ZnScSe2 (R-3m)
functional: HISS
lowest optical phonon at the zone centre (negative if imaginary): 57.60 cm⁻¹

HfRu4VN6 (P3m1)
functional: DFT-PBEsol
lowest optical phonon at the zone centre (negative if imaginary): -142.9 cm⁻¹

NaGaPbO4 (I-4)
functional: DFT-PBEsol
lowest optical phonon at the zone centre (negative if imaginary): 133.0 cm⁻¹

Sr4PBiO (I4mm)
functional: DFT-PBEsol
lowest optical phonon at the zone centre (negative if imaginary): 55.68 cm⁻¹

YSnN2 (R-3m)
functional: DFT-PBEsol
lowest optical phonon at the zone centre (negative if imaginary): 55.48 cm⁻¹

ZnGa2SnN4 (Pmm2)
functional: PET-OMat-S (machine-learned potential)
lowest optical phonon at the zone centre (negative if imaginary): 114.3 cm⁻¹
mean lattice thermal conductivity at 300 K: 45.57 W/(m K)
mean lattice thermal conductivity at 300 K with a single isotope of each element: 50.20 W/(m K)

rock-salt CdO, -1.5% biaxial strain parallel to (110)
functional: DFT-r2SCAN
lowest optical phonon at the zone centre (negative if imaginary): 254.9 cm⁻¹

SrMg2Sb2O8 (R-3)
functional: DFT-r2SCAN
lowest optical phonon at the zone centre (negative if imaginary): -71.42 cm⁻¹
mean electronic relative permittivity: 3.419
long-wavelength refractive index (mean over directions): 1.849
birefringence (extraordinary less ordinary index): -0.018

WC-type ZrS, -1% biaxial strain parallel to (10-10)
functional: DFT-PBEsol
lowest optical phonon at the zone centre (negative if imaginary): 328.7 cm⁻¹

Hf2PSe2 (R-3m)
functional: r2SCAN+D3(BJ)
lowest optical phonon at the zone centre (negative if imaginary): 74.40 cm⁻¹

HfSeH2 (R3m), -0.75% biaxial strain parallel to (0001)
functional: DFT-HSE06
lowest optical phonon at the zone centre (negative if imaginary): 175.8 cm⁻¹

Y2Ir2Ag (Immm)
functional: DFT-PBEsol
lowest optical phonon at the zone centre (negative if imaginary): 85.32 cm⁻¹
electron-phonon coupling constant λ: 0.418
electrons' mean free path at 300 K: 6.514 nm

Ge2TeSe4S2 (C2), -1% axial strain in the [010] direction
functional: r2SCAN+rVV10
lowest optical phonon at the zone centre (negative if imaginary): 64.84 cm⁻¹

Ti4GaC2S (P-6m2)
functional: DFT-PBEsol
lowest optical phonon at the zone centre (negative if imaginary): 106.6 cm⁻¹
resistivity from phonons at 300 K (in the basal plane): 15.59 μΩ cm
resistivity from phonons at 300 K (along c): 32.62 μΩ cm
electron-phonon coupling constant λ: 0.174
electrons' mean free path at 300 K: 12.09 nm

Nb7Au (P4/mmm)
functional: GFN1-xTB (tight binding)
lowest optical phonon at the zone centre (negative if imaginary): 47.32 cm⁻¹

K2Li4LaAcAs4 (C2/m)
functional: DFT-r2SCAN
lowest optical phonon at the zone centre (negative if imaginary): 68.79 cm⁻¹
mean electronic relative permittivity: 7.720
long-wavelength refractive index (mean over directions): 2.778

BaRaCaSeO6 (F-43m), keeping the BaRaCaTeO6 lattice
functional: DFT-PBEsol
lowest optical phonon at the zone centre (negative if imaginary): 88.62 cm⁻¹
mean electronic relative permittivity: 4.269
long-wavelength refractive index (mean over directions): 2.066
birefringence (extraordinary less ordinary index): 0.000

Ir2Si3 (P-3m1)
functional: PET-OMat-S (machine-learned potential)
lowest optical phonon at the zone centre (negative if imaginary): 79.62 cm⁻¹

Ta2Pd (P4/nmm), shear strain of +0.75% between the [001] and [100] directions
functional: PET-OMAD-S (machine-learned potential)
lowest optical phonon at the zone centre (negative if imaginary): 76.99 cm⁻¹

MnNi5 (Cmmm), shear strain of +3.38% between the [100] and [010] directions
functional: DFT-PBEsol
lowest optical phonon at the zone centre (negative if imaginary): 191.0 cm⁻¹

HgPb3Se3Te (R3m), at 8 GPa
functional: PET-OMAD-S (machine-learned potential)
lowest optical phonon at the zone centre (negative if imaginary): 33.51 cm⁻¹

ZnInAsSe (R3m)
functional: optB88-vdW
lowest optical phonon at the zone centre (negative if imaginary): 56.11 cm⁻¹

Ge3Se4O2 (P1), +1.2% biaxial strain parallel to (010)
functional: DFT-PBEsol
lowest optical phonon at the zone centre (negative if imaginary): 44.09 cm⁻¹
mean electronic relative permittivity: 8.069
long-wavelength refractive index (mean over directions): 2.841

TaAu2Cu (P4mm)
functional: EAM (force field)
lowest optical phonon at the zone centre (negative if imaginary): 58.27 cm⁻¹